Simulation summary

Task: estimate the r2SCAN result for La$_3$(BO$_3$)S$_3$ in P-1.
Answer: hydrostatic pressure coefficient of the energy gap -18.6 meV/GPa, computed volumetric deformation potential of the energy gap 1.59 eV, computed slope of the minimum direct gap vs. ln(V/V$_0$) 1.56 eV and B 85.5 GPa